Simulation summary

La<sub>2</sub>FeN<sub>3</sub> (Immm), neutral N vacancy defect by r2SCAN+rVV10 -> change of the net moment by a vacancy 0.00 μB
Mo<sub>7</sub>Sb<sub>8</sub>Se<sub>14</sub> (P3) by DFT-r2SCAN -> volume 28 Å³/atom